DFT results

| Crystal | System | Method | Remark | IR intensity per cell with the field normal to the surface [km/mol] |
|---|---|---|---|---|
| a-SiO$_{2}$ with 4.1 surface OH sites per nm² | band of the umbrella of CH3 bonded to N (mixed with the antisymmetric deformation of CH3 bonded to Si; 2 modes per cell) at the reacting site before the step O-H* + O-SiMe2(NMe2)* → (O)2SiMe2* + HNMe2 (earlier: SiMe2(NMe2)2 binds at O-H and loses NMe2 as HNMe2), simulation cell of 1.5 nm² | DFT-PBEsol | not checked against measurements; one small patch, and a learned potential made the glass | 0.2 |
| otherwise hydrogen-covered silicon (111) face | band of the Si-P stretch of PH2 bonded to Si (mixed with the motion of the slab's own bonds; one mode per cell) at the reacting site after the step PH3(g) → PH2* + H* (at two neighbouring top atoms (bare Si and bare Si)), simulation cell of 1.2 nm² | DFT-PBEsol | not checked against measurements; the product may have lower forms | 1.7 |